| compound | symmetry | functional | E_form [eV/atom] |
|---|---|---|---|
| CsFePaO5 | C2/c | r2SCAN+U | -2.49 |